DFT results

| formula | symmetry | system | functional | remark | result | experimental value |
|---|---|---|---|---|---|---|
| ZrNb2Si2C5 | P3m1, No. 156 | P3m1 site ordering, fraction of unlike pairs = 10% | PET-OMat-S (machine-learned potential) | - | mean atomic volume 13.3 Å³ per atom | - |
| Ba2LuBiO6 | C2/m, No. 12 | - | HSE06 | - | smallest separation between any bismuth atom and another atom 2.088 Å | - |
| Ni12In3Sn | P4/mmm, No. 123 | - | GGA-PBEsol | - | density of states within about 0.4 eV of the Fermi energy 1.100 states/eV per atom; spin polarization around the Fermi energy -21.91 %; maximum local spin moment 0.251 μB | - |
| Y2FeO4 | I4/mmm | at 4 GPa | GGA-PBEsol | - | mean atomic volume 11.3 Å³ per atom | - |
| Sn2Si4C3Ge3 | Pmm2, No. 25 | - | MACE-MPA-0 (machine-learned potential) | - | heat of formation 0.32 eV/atom | - |
| HfMnIr2 | Fm-3m, No. 225 | - | r2SCAN+rVV10 | - | magnetic moment per atom 1.25 μB/atom | - |
| Cs2LiYI6 | Fm-3m, No. 225 | +2% strain applied along the [110] axis | MS-PBEl | doubtful | hole effective mass m_h* harmonically averaged over directions 1.108 m_0 | - |
| body-centered cubic palladium | - | - | r²SCAN | doubtful | energy difference ΔE with respect to the P63/mmc phase 27.51 meV atom⁻¹ | - |
| PbHfSe3 | Amm2, No. 38 | - | HSE06 | - | optical absorption threshold at 10 per micron 2.170 eV; R(589 nm) 37.00 %; n at 589 nm 4.080; imaginary refractive index (589 nm) 0.313; n at 193 nm 1.411; imaginary refractive index (193 nm) 1.899 | - |
| Hf2N2Se | P63/mmc, No. 194 | biaxially strained by +1.6% in the (0001) plane | MS0 | - | mean atomic volume 15.0 Å³ per atom | - |
| Ir3Pt2Ag | Cm, No. 8 | - | SevenNet-0 (machine-learned potential) | without LO-TO splitting | ω_max(Γ) 169 cm⁻¹ | - |
| V3Co | Pm-3n | - | r²SCAN | - | density of states within about 0.2 eV of the Fermi energy 0.643 states/eV per atom | - |
| LaAuSe2 | Pc, No. 7 | - | r²SCAN | - | hole effective mass m_h* harmonically averaged over directions 0.833 m_0 | - |
| CdFeRh4Al2 | P4/mmm, No. 123 | - | MACE-MPA-0 (machine-learned potential) | - | c44 97.82 GPa; VRH Poisson's ratio 0.321; longitudinal sound velocity v_l (polycrystalline) 5.596 km s⁻¹; isotropic aggregate V_S 2.871 km s⁻¹; Debye temperature from elastic wave velocities 393.1 K | - |
| fcc iron | - | -1% strain applied along the [110] axis | r2SCAN+SOC | - | magnetic moment per atom 2.79 μB/atom | Fe (fcc, Fm-3m): saturation moment per atom 2.5 μB (film, metastable fcc, epitaxial, high-spin, lattice constant 3.65 A) |
| HfZr2NbS8 | C222 | - | MS2 | - | theoretical bandgap 0.00 eV | - |
| BiSb3SeTe5 | - | sheet | GGA-PBEsol | doubtful | hole effective mass m_h* harmonically averaged over directions 0.510 m_0 | - |
| Zr2Fe8SiGe3 | Amm2 | spins alternating (100) planes | HISS | - | mean atomic volume 14.9 Å³ per atom | - |
| Ta5Si2C7 | R3m, No. 160 | - | r2SCAN+rVV10 | - | heat of formation 0.69 eV/atom | - |
| CaNb2S6 | C2/m | -2% uniaxial strain along [100] | GGA-PBEsol | - | mean atomic volume 23.5 Å³ per atom | - |
| B5PAs3Sb | R3m, No. 160 | biaxially strained by +2% in the (10-10) plane | HSE06 | - | a 3.410 Å; unit-cell edge length c 42.63 Å; mass density 4.945 g/cm^3; average distance from each atom to its closest neighbor 2.066 Å; shortest As–X distance (X in the first shell) 2.070 Å; maximum first-shell bond length around arsenic 2.114 Å | - |
| ordered TlAgSe0.5S0.5 | I-4m2, No. 119 | - | MACE-MPA-0 (machine-learned potential) | - | mean atomic volume 25.6 Å³ per atom | - |
| Mg2PbZnSe4 | Pm, No. 6 | - | PET-OMAD-S (machine-learned potential) | - | min. optical phonon freq. at Γ (imag. as negative) 23.96 cm⁻¹ | - |
| Ag5Se2Cl | C2/m, No. 12 | - | QSGW | - | theoretical minimum direct band gap 2.835 eV | - |
| CuZnO2 | P3m1, No. 156 | +2% strain applied along the [1-100] axis | PET-OMat-S (machine-learned potential) | - | mean atomic volume 12.1 Å³ per atom | - |
| WTa5Ag2 | P-4m2, No. 115 | - | MACE-MPA-0 (machine-learned potential) | - | mean atomic volume 17.5 Å³ per atom | - |
| tetragonal scheelite BVO | - | biaxially strained by +0.8% in the (001) plane | WC | - | hole effective mass m_h* harmonically averaged over directions 1.178 m_0 | - |
| FeAu | R-3m, No. 166 | - | GGA-PBEsol | - | magnetic moment per atom 1.43 μB/atom | - |
| Hf3V | Cmcm, No. 63 | - | PET-OMat-S (machine-learned potential) | - | min. optical phonon freq. at Γ (imag. as negative) 45.91 cm⁻¹ | - |
| Na2InBO4 | I-4, No. 82 | - | TASK | - | CBM effective mass 0.53 m_0 | - |
| sulphur trioxide | P-421c, No. 114 | at 2 gigapascals | r2SCAN+D3(BJ) | - | ΔV/V -7.741 % | - |
| C22H25Br2NO2S2Sn | P-1, No. 2 | - | GGA-PBEsol | - | hole effective mass m_h* harmonically averaged over directions 3.833 m_0 | - |